Computed values

At the HSE06 level, a (100)-oriented surface of Fe-Co-Ni compound FeCo₅Ni₂ in I4/mmm, No. 139 (6.9 Å slab) shows a largest atomic spin magnetic moment of 3.393 μ_B.
At the LDA level, the (001) surface of VSnS4 in P21/c (6.2 Å film) shows a largest atomic spin magnetic moment of 1.094 μ_B.
According to LMBJ, cadmium manganese sulfide (Cd₄MnS₅) in I4̄, No. 82 has a largest atomic spin magnetic moment of 4.274 μ_B.
At the PBEsol+SOC level, PrZnSbO in P4/nmm shows a largest atomic spin magnetic moment of 1.873 μ_B and a highest atom-resolved orbital moment m_L in absolute value of 2.062 μ_B.
According to HSEsol, a neutral H interstitial defect (Hᵢ) in Ba-Pd-Sn compound Ba₅Pd₂Sn in Fmmm, No. 69 (supercell size: 32 atoms) has a largest atomic spin magnetic moment of 0.022 μ_B.
According to mBEEF, the (11-20) surface of RbCrSe2 in P-3m1 (7.6 Å film) has a largest atomic spin magnetic moment of 3.307 μ_B.
At the r²SCAN+rVV10 level, a (010)-oriented surface of iron bismuth hafnium oxide (FeBi₂HfO₆) in P2₁/c, No. 14 (6.0 Å slab) shows a largest atomic spin magnetic moment of 3.886 μ_B.
At the r²SCAN+rVV10 level, a (110)-oriented surface of potassium nickel oxide (K₂NiO₂) in I4/mmm, No. 139 (11.1 Å slab) shows a largest atomic spin magnetic moment of 1.329 μ_B.